Simulation summary

With r2SCAN meta-GGA, we obtain for Li2Sc6Sb3Te6 (C2/m) an enthalpy of formation of -1.26 eV atom⁻¹. With r2SCAN meta-GGA, we obtain for RbKSi4O9 (P-1) an enthalpy of formation of -2.83 eV atom⁻¹. With rev-vdW-DF2, we obtain for hexagonal PbS (P6̄m2) an enthalpy of formation of -0.55 eV atom⁻¹. As measured, PbS (Fm-3m) has a formation enthalpy of -100.4 kJ/mol (298 K). Calculations on trigonal K₂Sc₆Se₉ (P3̄1m) with r2SCAN meta-GGA yield an enthalpy of formation of -1.90 eV atom⁻¹. With r2SCAN meta-GGA, we obtain for Hf4Zr2Sn3N4 (P3m1) an enthalpy of formation of -1.27 eV atom⁻¹. With r2SCAN+rVV10, we obtain for orthorhombic K₃Mn₂H₂Cl₅ (Immm) an enthalpy of formation of -1.53 eV atom⁻¹. Calculations on Pb3V2O9 (P21/m) with r2SCAN+U yield an enthalpy of formation of -1.84 eV atom⁻¹. With r2SCAN meta-GGA, we obtain for monoclinic OsAs₂Se (P2₁/c) an enthalpy of formation of -0.27 eV atom⁻¹. Calculations on monoclinic ordered GeSe₀.₂S₀.₈ (C2/m) with HSEsol yield an enthalpy of formation of -0.17 eV atom⁻¹. Calculations on trigonal Pd₂₅Ge₉ (P3̄) with r2SCAN meta-GGA yield an enthalpy of formation of -0.44 eV atom⁻¹. With r2SCAN meta-GGA, we obtain for orthorhombic Hf(CN₂)₂ (Pbcn) an enthalpy of formation of -0.63 eV atom⁻¹. With HSE06 hybrid DFT, we obtain for rhombohedral SmZnAsO (R3̄m) an enthalpy of formation of -1.92 eV atom⁻¹. With r2SCAN meta-GGA, we obtain for monoclinic TiSi₂N₄ (P2₁/m) an enthalpy of formation of -1.30 eV atom⁻¹. With HSE06 hybrid DFT, we obtain for Ca2Mo3O8 (P63mc) an enthalpy of formation of -2.33 eV atom⁻¹. Calculations on orthorhombic Mg₄Mo₆O₁₅ (Fmm2) with r2SCAN meta-GGA yield an enthalpy of formation of -2.29 eV atom⁻¹. Calculations on monoclinic Sr₁₆Sn₇TeO₃₂ (P2/m) with r2SCANh yield an enthalpy of formation of -2.57 eV atom⁻¹. With r2SCAN meta-GGA, we obtain for orthorhombic ordered Mg₀.₅Zn₀.₅As₂ (P222₁) an enthalpy of formation of -0.29 eV atom⁻¹. Calculations on hexagonal ScCuSb (P6₃mc) with DFT (PBEsol) yield an enthalpy of formation of -0.61 eV atom⁻¹. With r2SCAN meta-GGA, we obtain for trigonal Ta₃AuC₂ (P3̄m1) an enthalpy of formation of -0.58 eV atom⁻¹. Calculations on orthorhombic Tl₈RuP₇O₁₆F₁₆ (Amm2) with r2SCAN+rVV10 yield an enthalpy of formation of -2.18 eV atom⁻¹. Calculations on tetragonal La₄Y₂₆HgN₃₀ (I4/mmm) with r2SCAN meta-GGA yield an enthalpy of formation of -1.85 eV atom⁻¹. With r2SCAN+rVV10, we obtain for trigonal MnZr₃Se₇ (P3̄) an enthalpy of formation of -1.44 eV atom⁻¹. Calculations on monoclinic RaGeSi₅N₈ (Cm) with HSE06 hybrid DFT yield an enthalpy of formation of -1.07 eV atom⁻¹. Calculations on cubic ScPd₂Sb (Fm3̄m) with r2SCAN meta-GGA yield an enthalpy of formation of -0.85 eV atom⁻¹.